Calculated properties

According to r2SCAN, an O atom (of a hydroxyl; neighbours Ga at 1.91 Å (which has 4 O), Ga at 1.95 Å (5 O); H at 0.992 Å; 0.99 Å from the defect) at interstitial H (charge +1; as a hydroxyl; nearest metals Ga at 2.3 Å, Ga at 2.5 Å, Ga at 2.6 Å, Ga at 2.7 Å and Ga at 2.9 Å) in non-crystalline In-Ga oxide of metal composition In:Ga = 1:5 (remark: not checked against measurements; a learned potential made the glass; without the cell's charged background, about 0.2 eV higher per unit of positive charge; with the core hole its sign may differ) has a ΔE_B(O 1s, initial state) with respect to the pristine-film O average of 1.08 eV and an initial-state chemical shift of the O 1s XPS binding energy from the same atom's defect-free value of 1.14 eV. At the r2SCAN level, a complex of a tin atom occupying a hafnium lattice site and a tantalum atom occupying a hafnium lattice site in baddeleyite-type hafnium oxide (N↑ − N↓ equivalent to 0 μB at q = -1 and 1 μB at q = -2, higher-lying local minimum at q = -1) (remark: the host also self-traps holes; such values missed their lab check) shows a photoluminescence linewidth at 0 K for recombination of a valence-band hole with the defect in charge state -2 of 0.48 eV. At the RPBE ΔSCF on r²SCAN+rVV10 geometries level, a surface Co atom (bonded to H and 9 Co; level with the adsorbate-free surface's top heavy atom; one of 2 alike) beside the adsorbed product of the step H2O → OH* + H* (H2O dissociates at a bond to H) on bare Co(0001) (coverage 1.19 per nm²) (remark: the product may have lower forms; about the mean of a spin-split line) shows a Co 2p3/2 binding energy shift relative to the substrate peak of -0.17 eV. At the HSE06 at r²SCAN's lattice level, a complex of a silicon atom occupying an aluminum lattice site and an aluminum vacancy in alpha-alumina (q = 0, point group C3) shows an interatomic distance d_Si–O from the defect Si, averaged over 3 adjacent O atoms of 1.757 Å. At the r²SCAN on HSE06 geometries level, Bi on Si's site in beta-Si3N4 (P63/m) (charge 0, spin 1/2, about Cs symmetry, nucleus: N with 2 Si at 1.67 to 1.69 Å and 1 Bi at 2.11 Å, with the most spin, mean of 2 alike) (remark: this charge is never the stable one) shows a ¹⁴N nuclear quadrupole coupling constant of -2.27 MHz and a Voronoi atomic spin population ρ of 0.219 electrons. At the rev-vdW-DF2//r²SCAN+rVV10 level, the removal of one surface atom as CCl(g) on initially bare diamond(100), with symmetric dimers (2×1), after adsorbing 4.0 Cl per nm² (1.01 nm² cell) (remark: not checked against measurements; an upper bound; its electronic state is in doubt; r2SCAN+rVV10's magnetism here may be an artefact) shows a lowest removal energy found among the sites, with any ligands supplied by the surface of 8.69 eV. At the binary-encounter-Bethe (BEB) theory on G0W0 levels//ωB97X-D3(BJ) level, gaseous ZnEt(CF3) (name: ethyl(trifluoromethyl)zinc) (remark: not checked against measurements) shows an electron collisional ionisation rate coefficient in a Maxwellian plasma with kT_e = 2 eV of 1.6e-16 m³/s, an electron collisional ionisation rate coefficient in a Maxwellian plasma with kT_e = 3 eV of 1.6e-15 m³/s, an electron collisional ionisation rate coefficient in a Maxwellian plasma with kT_e = 5 eV of 1.2e-14 m³/s and an electron collisional ionisation rate coefficient in a Maxwellian plasma with kT_e = 10 eV of 7.5e-14 m³/s. According to PBE0-D3(BJ) on r²SCAN+rVV10 geometries, the reaction La-O + H2S → La-SH + H-O of one molecule with one La-O bond in La2Si2O7 in non-crystalline form (reaction at one typical 2.43 Å bond, where the attacked La has 6 O ligands and the departing O binds 1 Si and 2 La at 116° and 136° to that bond) (remark: not checked against measurements; a learned potential made the glass; other bonds change too; the search is unsure in glasses with a metal) has a reactant complex energy with respect to the isolated molecule and the empty glass of 0.65 eV. At the r²SCAN-D4//ωB97X-D3(BJ) level, the reactant complex of the gas-phase oxidative addition RhCl3 + HBr → RhHBrCl3 (singlet) (remark: not checked against measurements; a ground state's spin is unsure) shows a H(298 K) − ΣH(free reactants, 298 K) of -49.8 kJ mol⁻¹. According to LDA, magnesium- and antimony-doped TiO2 anatase (2 Mg and 4 Sb in place of titanium in 12 formula units) (most stable of the configurations tested, unstressed P-1 structure, axes as in ideal anatase with a ≤ b) (remark: the same calculation in r2SCAN+rVV10 missed its lab check) has a soft-mode frequency ω_s in the a direction of 273 cm^-1, a b-axis soft-mode frequency of 104 cm^-1, a soft-mode frequency (E ∥ c) of 389 cm^-1, a ratio of the soft-mode dielectric strength to the ionic permittivity along a of 0.27, a fraction of the b-axis ionic permittivity due to the soft mode of 0.19 and a soft-mode dielectric strength normalised to the sum over all polar phonons (E ∥ c) of 0.11. At the ωB97M-V/SMD//B3LYP-D4 level, the first transition state in the aqueous cleavage of the Sn-O bond of Sn(CH3)2(OH)-OSn(OH)2CH3 (a cluster model of a tin-oxo resist) by HCl (3 further explicit waters, etchant at 1 mol/L, its parts already together, a path on which the metal first binds the new group; at this point: Sn-Cl forms) (remark: the vibrations don't confirm a saddle) shows a Sn(central)–O(leaving) Wiberg index of 0.47, a central Sn atomic charge (IAO) of 1.74 e, an IAO atomic charge on the departing O atom of -0.86 e and a Wiberg bond index (WBI) for the incipient Sn–Cl bond of 0.07. According to DD-RSH-CAM, the nitrogen interstitial in ordered Ga0.5Al0.5Sb (P-4m2) (chemically ordered alloy) (remark: a lower state may be missing; this method missed its lab check on levels) has a ZPL (e⁻ capture at q = 0) of 0.58 eV, a lattice reorganization energy λ (e⁻ capture, initial q = 0) of 0.35 eV, an avg. phonon energy (e⁻ capture at q = 0) of 26 meV, a lower-bound estimate of the Huang–Rhys parameter S for electron trapping in charge state 0 of 13.5 and a classical energy barrier to non-radiative electron capture by the defect in charge state 0 of 0.04 eV. At the r²SCAN+rVV10 level, HfO2 in the polar orthorhombic Pca2_1 structure with Al replacing 3.12% and Sc replacing 3.12% of the cations, charge-balanced by vacancies on 1.56% of the O sites (zero pressure, one Hf30AlScO63 SQS) (remark: not checked against measurements) shows an isotropic aggregate bulk modulus, (K_V + K_R)/2 of 214 GPa and an arithmetic mean of the Voigt and Reuss shear moduli of 111 GPa. According to B3LYP-D4/C-PCM, the first transition state in the aqueous cleavage of the Si-Si bond of SiH2F-SiH3 (a cluster model of silicon) by HF2⁻ with NH4⁺ (3 further explicit waters, etchant at 1 mol/L, its parts already together, associative path; at this point: Si-F forms and 2 H transfers) has a Si(central)–Si(leaving) bond length of 2.342 Å, an imaginary-mode frequency ν_i (magnitude) of 108 cm^-1, a Si-F distance (forming bond) of 2.405 Å and a forming bond–leaving group bond angle of 77 degrees. According to r²SCAN+rVV10, the removal of one surface atom as AuO(g) on initially bare Au(111), after adsorbing 10.3 O per nm² (0.87 nm² cell) (remark: not checked against measurements; a rebuilt layer, which a real surface needn't reach; an upper bound) has a lowest removal energy found among the sites, with any ligands supplied by the surface of 4.86 eV. According to PW6B95-D3(BJ)//ωB97X-D3(BJ), the exchange reaction HfI4(g) + SiCl4(g) → HfClI3(g) + SiCl3I(g) (remark: not checked against measurements) has a 298 K reaction enthalpy of 5.3 kJ mol⁻¹. At the DD-RSH-CAM level, Fe on Zr's site in ZrO2 (P42/nmc) (remark: this charge state isn't settled) shows a closest iron–oxygen distance, charge state -1 of 1.95 Å, a Fe displacement from the ideal lattice site, charge state -1 of 0.00 Å, a closest iron–oxygen distance, charge state -2 of 2.09 Å, a Fe displacement from the ideal lattice site, charge state -2 of 0.02 Å, a closest iron–oxygen distance, charge state -4 of 2.03 Å and a Fe displacement from the ideal lattice site, charge state -4 of 0.16 Å. At the optB88-vdW level, BN (P63/mmc) (layered hexagonal structure, in tension along [10-10], other stresses relaxed) (remark: not checked against measurements) shows a critical engineering strain ε_c at peak tensile stress of 17.5 %. At the r²SCAN+rVV10 level, a Cl monomer on Al(110) shows a shortest adatom–Al bond length at the global-minimum site of 2.15 Å, a height above the topmost atom of the clean surface at the most stable adsorption site of 2.35 Å, a q_Bader at the most stable adsorption site of -0.86 e and an adatom local spin magnetic moment, magnitude, by Hirshfeld analysis at the energetically most favourable site of 0.00 μB. According to HSE06, a complex of a tin atom occupying a silicon lattice site and the lithium interstitial in low quartz (silica) (charge 0, spin 1/2, about C1 symmetry, nucleus: O with 1 Si at 1.60 Å, 1 Li at 1.83 Å and 1 Sn at 2.11 Å, 2.11 Å from the atom with the most spin) has a principal component of A(¹⁷O) with the smallest absolute value of -103 MHz, an intermediate-magnitude principal value of the ¹⁷O hyperfine tensor of -104 MHz, a ¹⁷O principal hyperfine coupling constant (largest in magnitude) of -183 MHz and a core contribution to the ¹⁷O Fermi contact term of 20.2 MHz. According to HISS, an iron atom occupying an aluminum lattice site in wurtzite aluminum nitride (total spin moment of 4 μB in the +1 charge state and 5 μB in the 0 charge state) (remark: such values missed their lab check) has an emission linewidth at 0 K for electron capture by the +1 charge state of 0.55 eV. At the rev-vdW-DF2 level, Al(EtCp)Cl2 adsorbed on Al-terminated Ni2Al3(10-11) shows a shortest aluminum-aluminum bond from adsorbate to surface of 2.52 Å, a shortest Cl–Al bond length between adsorbate and surface of 2.37 Å, a longest intra-adsorbate C-C bond length of 1.52 Å, a maximum Al–C bond distance in the adsorbate of 2.49 Å and a r(Al–Cl) within the adsorbate of 2.41 Å. According to r²SCAN on HSE06 geometries, a chromium atom occupying a titanium lattice site in rutile titanium dioxide (P4_2/mnm) (charge +1, spin 1/2, about C1 symmetry, nucleus: Ti with 6 O at 1.90 to 2.01 Å, 2.94 Å from the atom with the most spin) (remark: hardly checked against measurements for such a metal; in a test radical the isotropic part was over 25% off the all-electron value) has an A_iso(⁴⁷Ti) of -9.70 MHz and a dipolar hyperfine constant T for ⁴⁷Ti (A∥ = a_iso + 2T) of -0.57 MHz. At the PBEsol ΔSCF on r²SCAN geometries level, an O atom (bonded to 2 Al at 1.70 to 1.72 Å with an angle of 142°; 3.1 Å from the defect's centre; 2.7 Å into the amorphous Al2O3 from the electrode's outer plane) at Si on Mo's site (0.3 Å into the electrode from the electrode's outer plane) in a stack of a-Al2O3 between two Mo(110) contacts (6.2 extra O/nm²) (remark: atoms' shifts narrowly missed their lab check; one small model of the interface; the stack has a lower, rebuilt form; the shift's zero is unsure by a few tenths of an eV) shows an O 1s binding energy minus its average over sites 3 to 5.5 Å from the metal in amorphous Al2O3 without the defect of -1.62 eV, an initial-state part of the O 1s XPS chemical shift, measured from the mean line position 3–5.5 Å away from the metal in amorphous Al2O3 with the defect absent of -1.37 eV and a final-state contribution to the O 1s core-level shift relative to the average line 3 to 5.5 Å from the metal in defect-free amorphous Al2O3 of -0.25 eV.